First-principles data

BaFe2P4 [Fddd] by DFT-PBE => a 5.386 angstrom, lattice parameter b 9.505 angstrom, c 19.11 angstrom
2H-WS2 [P63/mmc], +3% biaxial strain in the (0001) plane by rVV10 => a 3.310 angstrom, c 12.32 angstrom, mass density 7.044 g cm⁻³, mean nearest-neighbour distance 2.462 angstrom, shortest W nearest-neighbour distance 2.462 angstrom, longest W–neighbour distance in the first coordination sphere 2.462 angstrom [experimental value: unstrained WS2 (2H, P63/mmc): a = 3.154 Å; unstrained WS2 (hexagonal, P63/mmc): density = 7.5 g/cm³ (298 K)]
HfPbLi2Se4 [Pmm2, no. 25] by DFT-PBEsol => a 3.887 angstrom, lattice parameter b 5.400 angstrom, c 8.709 angstrom, mass density 6.500 g cm⁻³, mean nearest-neighbour distance 2.689 angstrom, shortest Se nearest-neighbour distance 2.624 angstrom
MoTiN2 [P-3m1, no. 164], under 15 GPa pressure by DFT-PBEsol => a 2.789 angstrom, c 5.475 angstrom, mass density 7.735 g cm⁻³, mean nearest-neighbour distance 2.099 angstrom, shortest N nearest-neighbour distance 2.084 angstrom, longest N–neighbour distance in the first coordination sphere 2.144 angstrom